DFT results

HSE06-D3(BJ)//r2SCAN+rVV10 run on α-cristobalite SiO2(101) with 4.9 single silanols per nm², reaction O-SiH2(NEt2)* + O → O-SiH(NEt2)* + OH (hydrogen abstraction by a radical; following O-H* + SiH2(NEt2)2 → O-SiH2(NEt2)* + HNEt2; the grafted Si is bonded to one O of the surface), 1.63 nm² cell (remark: not checked against measurements) finished: energy of adsorption before reaction, with negative values for bound states = -0.08 eV, E_rxn (separated products vs. separated reactants) = -0.47 eV
rev-vdW-DF2//r2SCAN+rVV10 run on Si(100)-(2×1), with one H on each dimer atom, reaction Si-H* + SiMe3(OEt) → Si-SiMe3* + EtOH (ligand exchange on a hydrogen-ended surface), 1.18 nm² cell (remark: not checked against measurements) finished: energy of adsorption before reaction, with negative values for bound states = -0.40 eV, E_rxn (separated products vs. separated reactants) = 0.59 eV, reaction energy from separated reactants to adsorbed products, before desorption = 0.28 eV, desorption energy of the gas-phase product = 0.31 eV
rev-vdW-DF2//r2SCAN+rVV10 run on Si0.5Ge0.5(100), with OH on each dimer's Si and H on its Ge, on alternate sides of the row, reaction O-H* + HfCl4 → O-HfCl3* + HCl (first ligand exchange), surface supercell of 1.22 nm² (remark: not checked against measurements; one random arrangement of the alloy) finished: energy of adsorption before reaction, with negative values for bound states = -1.03 eV, E_rxn (separated products vs. separated reactants) = -0.38 eV, reaction energy from separated reactants to adsorbed products, before desorption = -0.77 eV, desorption energy of the gas-phase product = 0.39 eV
RPBE//r2SCAN+rVV10 run on β-Si₃N₄(0001) passivated by 6.0 NH₂ and 6.0 NH per nm², etch step (*N)2(*NH)Si(NH2) + HF(g) → (*N)(*NH)SiF(NH2) + *NH (HF breaking the Si-N back bond (to *N)), cell area 1.50 nm² (remark: not checked against measurements) finished: energy of adsorption before the reaction step (negative if bound) = -0.50 eV